Simulation summary

formula, system, theory, nearest Cu neighbour distance from the Nb solute [angstrom], Q_Bader(Nb solute) [e], Hirshfeld magnetic moment of the Nb solute [μB], volume of the Voronoi polyhedron around the Nb solute [Å^3]
Nb at the Σ5 (310)[001] symmetric tilt grain boundary in fcc Cu, "most stable site, one solute atom per 0.81 nm²", r²SCAN, 2.67, 1.22, 0.00, 14.8